{"formula": "Cu diffusion along the coincidence interface of Rh(111) with Si-terminated 3C-SiC(111)", "case": "matched at 4:3 surface cells, rotated by 30°, SiC strained by 0.7% and 0.7%", "xc": "PBEsol", "remark": "the same calculation in r2SCAN missed its lab check; an idealized interface; may depend on the cell's width", "segregation energy from its most stable site in bulk Rh (negative if bound) [eV]": -0.20}
{"formula": "Zn diffusion along the Σ3 (111)[1-10] symmetric tilt grain boundary in fcc Rh", "xc": "RPBE", "remark": "the same calculation in r2SCAN missed its lab check", "segregation energy from its most stable site in bulk Rh (negative if bound) [eV]": -0.09}
{"formula": "Mn diffusion along the coincidence interface between Rh (111) and the Al-terminated (0001) face of α-Al2O3", "case": "3:1 lattice match, 30° rotation, strains of -2.2% and -2.2% in Al2O3", "xc": "RPBE", "remark": "the same calculation in r2SCAN missed its lab check; an idealized interface; the cell's two interfaces act on each other across the thin layer", "segregation energy from its most stable site in bulk Rh (negative if bound) [eV]": -0.20}
{"formula": "B diffusion along the coincidence interface of Rh(111) with bcc Ta(110)", "case": "6:5 surface unit cells, twist angle 19.5°, in-plane strain in Ta of -0.4% and -2.4%", "xc": "PBEsol", "remark": "the same calculation in r2SCAN missed its lab check; an idealized interface", "segregation energy from its most stable site in bulk Rh (negative if bound) [eV]": -0.28}
{"formula": "B hopping along the Rh/TiN coincidence interface (Rh(111) ∥ TiN(111), Ti-terminated)", "case": "16:13 lattice match, 13.9° rotation, strains of -0.4% and -0.4% in TiN", "xc": "PBEsol", "remark": "the same calculation in r2SCAN missed its lab check; an idealized interface", "segregation energy from its most stable site in bulk Rh (negative if bound) [eV]": -0.32}